{"compound": "ZrAgKF6", "space_group": "P312, No. 149", "system": "neutral native K interstitial, periodic cell with 27 atoms", "method": "r2SCAN+rVV10", "calculated largest spacing between adjacent energy levels near the Fermi level [eV]": 2.195, "calculated energy gap between occupied and unoccupied states [eV]": 0.506}